First-principles data

Calculations on monoclinic ordered Sn0.2Si0.8 [C2, #5] (cell parameters taken from GeSi4) with GGA-PBE yield a calculated band-gap energy of 0.5 eV.
With GFN1-xTB (tight binding), we obtain for trigonal WSSe [P-3m1, #164] (+2% biaxial strain parallel to (0001)) a CBM effective mass of 0.61 m0.
Calculations on rhombohedral ZrSn3Se8 [R-3m, #166] with GGA-PBEsol yield a ΔHf of -0.5 eV/atom.
Calculations on monoclinic TaVO5 [P21/m, #11] (uniaxial strain ∥ [100]: -1%) with GGA-PBE (remark: doubtful) yield a CBM effective mass of 4.63 m0.
Calculations on trigonal Hf2ZrMoN4 [P3m1, #156] with GGA-PBEsol yield a near-Fermi-level density of states (DOS, window half-width ≈ 0.4 eV) of 0.404 states/eV per atom.
Calculations on monoclinic Sb4GaVO10 [Cm, #8] (-1.6% biaxial strain parallel to (001)) with DFT-LDA (remark: doubtful) yield a CBM effective mass of 3.19 m0.
Calculations on cubic ZrZn [Pm-3m, #221] with optB88-vdW yield a near-Fermi-level density of states (DOS, window half-width ≈ 0.2 eV) of 0.315 states/eV per atom and a ⟨vF⟩ of 3.257 10⁵ m/s.
Calculations on tetragonal FeCoB2 [I-4m2, #119] (uniaxial strain ∥ [100]: -1%) with GGA-PBEsol yield a magnetic moment of 0.4 μ_B/atom.
With r²SCAN, we obtain for β-NiH a ⟨vF⟩ of 4.462 10⁵ m/s, an arithmetic mean of the Voigt and Reuss shear moduli of 73.50 GPa, a modulus of elasticity (Hill average) of 198.4 GPa, an elastic stiffness coefficient c11 of 301.6 GPa, an elastic stiffness coefficient c12 of 179.0 GPa and an elastic stiffness coefficient c44 of 83.00 GPa.
Calculations on trigonal Na3V3O8 [P-3m1, #164] with PBE+U yield a ΔHf of -2.4 eV/atom.
With GGA-PBE, we obtain for tetragonal Fe6PtAu [P4/mmm, #123] a magnetic moment of 2.1 μ_B/atom.
With r²SCAN, we obtain for rhombohedral RbGeI3 a directional harmonic mean hole mass ⟨1/mh*⟩⁻¹ of 0.147 m0.